PBE run on HfNBr, ultrathin sheet finished: mean nearest-neighbor separation = 2.339 angstrom, height difference Δz between the highest and lowest atoms = 5.898 angstrom, a = 3.575 angstrom, length of lattice vector b = 4.129 angstrom, average of the 4 shortest interatomic distances from the Hf site = 2.135 angstrom
PBE run on HfZr₂TiN₄ (Pmm2), Pmm2 ordered phase, 46% dissimilar pairs (remark: doubtful) finished: energy difference ΔE with respect to the Pmm2 arrangement having 62% dissimilar-atom pairs = -10.12 meV per atom
PET-OMAD-S+D3(BJ) (machine-learned potential) run on gamma-GaSe (R3m), -1.2% (0001) biaxial strain finished: lowest optical phonon frequency at Γ (imaginary shown as negative) = 49.09 cm-1
LDA run on W₆CdPbSe₆ (P-6) (remark: doubtful: it includes the strain energy of another functional's geometry) finished: formation energy from the elements = -0.13 eV/atom
LDA run on Ca₄BiI₅ (I4/mmm) finished: atomic volume = 38.6 Å^3/atom
LAK run on Ba₂BiTaO₆ (P4/mmm), pressurized to 7.5 GPa (remark: doubtful) finished: density of electronic states g(E) within roughly 0.2 eV on either side of the Fermi level = 0.098 states/eV per atom
PBE run on body-centered tetragonal ZnO, +3% (001) biaxial strain finished: calculated smallest valence-to-conduction band gap at the same k-point = 0.686 eV [experiment: unstrained ZnO (hexagonal, P63mc): band gap 3.35 eV]
PBEsol run on HfSiO₄ (F-43m), pressurized to 1.5 GPa finished: mean high-frequency relative permittivity = 2.240 [experiment: HfSiO4 (phase not stated) at ambient pressure: electronic permittivity 3.8]
r2SCAN run on PtFeSn₂O₆ (Cmmm) finished: net spin moment = 0.40 μB per atom
HSE06 run on GaAl₅N₆ (P3m1) finished: calculated smallest valence-to-conduction band gap at the same k-point = 4.828 eV
PBEsol run on InAlO3 (Pm-3m) finished: atomic volume = 9.9 Å^3/atom
PBEsol run on HfZrTi2O8 (C222) finished: atomic volume = 12.7 Å^3/atom
LDA run on W₂MoReS₈ (P-6m2), pressurized to 0.5 GPa finished: calculated E_g = 0.00 eV
PBEsol run on Ag₂Ga₂SeS₃ (Cm), P1 ordered phase, 67% dissimilar pairs finished: ΔE relative to the C2 configuration = 28.95 meV per atom
r2SCAN run on MgCdSn₂O₆ (R3) finished: average electron effective mass = 0.25 m0
r2SCAN run on Rb₂CaH₄ (I4/mmm), (110)-plane biaxial strain: -3%, cell clamped out of plane finished: mean nearest-neighbor separation = 2.388 angstrom, shortest Rb–neighbor distance in the first coordination shell = 2.779 angstrom, d_max from Rb to its first coordination shell = 3.174 angstrom